Computed values

At the hybrid DFT (HSE06) level, AgGa3As2S2 [P-4m2] shows a net spin moment of 0.00 Bohr magnetons per atom.
At the hybrid DFT (HSE06) level, RbB2AsO6 [I-42d] shows a theoretical minimum direct band gap of 5.99 eV and a theoretical Eg^SOC of 5.99 eV.